## trigonal AlInSi<sub>2</sub>S<sub>6</sub> (space group #149)
r²SCAN+D3(BJ) results
conduction-band effective mass: 0.26 m_0